{"compound": "amorphous SiO2 with 4.1 Si-CH3 per nm²", "system": "etch step (*O)3Si(CH3) + HF(g) + H2O(g) → (*O)3SiF + CH4(g) + H2O(g) (HF replacing CH3, with H2O as the proton's relay), at the Si that starts bonded to O at 1.61, O at 1.64, O at 1.66 and C at 1.84 Å, whose 1.84 Å bond breaks, 1.45 nm² cell", "method": "r²SCAN+rVV10", "remark": "one patch of a glass that a learned potential made; one site of one small amorphous model", "highest occupied level of the slab (before the step, relative to vacuum) [eV]": -7.25, "lowest unoccupied level of the slab (before the step, relative to vacuum) [eV]": -1.11, "change in the cell's outward dipole (at the transition state, from the surface before the step) [e Å]": 0.35}
{"compound": "Si(100)-2×1 with the dangling bond of every dimer atom saturated by one H", "system": "etch step (*Si)2(*SiH)SiH + I(g) → (*Si)2(*SiH)Si• + HI(g) (I• taking H), 1.18 nm² supercell", "method": "r²SCAN+rVV10", "remark": "its k-points omit Γ, so the gap may be too wide", "highest occupied level of the slab (before the step, relative to vacuum) [eV]": -5.26, "lowest unoccupied level of the slab (before the step, relative to vacuum) [eV]": -3.56, "highest occupied level of the slab (after the step, with any gaseous product gone, relative to vacuum) [eV]": -5.11, "lowest unoccupied level of the slab (after the step, with any gaseous product gone, relative to vacuum) [eV]": -3.98}
{"compound": "β-Si3N4(0001) with 6.0 NH2 and 6.0 NH per nm²", "system": "etch step (*N)2(*NH)Si(CF3) + HF(g) → (*N)2SiF(CF3) + *NH2 (HF breaking the Si-N back bond (to *NH)), 1.50 nm² cell", "method": "r²SCAN+rVV10", "highest occupied level of the slab (before the step, relative to vacuum) [eV]": -4.63, "lowest unoccupied level of the slab (before the step, relative to vacuum) [eV]": -0.63, "change in the cell's outward dipole (with the products adsorbed, from the surface before the step) [e Å]": -0.12}